First-principles data

Q: What does HSE06 ΔSCF on r²SCAN+rVV10 geometries give for an F atom (in F5Mo; bonded to Mo; F-Mo 1.85 Å) of reacted MoF6 (split into F5Mo (on Hf and O) and F (on Hf)) on F-terminated monoclinic HfO2(001) (7.6 bridging F/nm²) (coverage 0.95 per nm²) (remark: its lab check passed, but had no case like this; one of several forms of this termination; the surface is metastable, as it has a lower form; other products may be lower; less sure, as electrons probably drifted into a level that the hole pulls down)?
A: The F 1s BE (vs. E_vac of the adsorbate-free surface, one-point calibration to experiment) is 691.05 eV.